We ran PBE on a two-dimensional structure of ZrSSe (P-3m1, No. 164) (4 monolayers) and found that its electron affinity is 5.79 eV. We ran PBE+rVV10L on the (001) surface plane of rock-salt TiN (17.0 Å slab) (remark: doubtful: it includes the strain energy of another functional's geometry) and found that its surface energy per unit area is 1.57 J m⁻². We ran PBE on a neutral Sr vacancy defect in SrSi$_2$ (R-3m, No. 166) (36-atom host supercell) and found that its D(E) averaged from about 0.4 eV below to about 0.4 eV above E$_F$ is 0.205 states/eV per atom. When a Te-for-I substitution in demicheleite-(I) (BiSI) (1 out of 8) is calculated with r²SCAN+D3(BJ), the substitution energy E$_{sub}$ is 1.83 eV.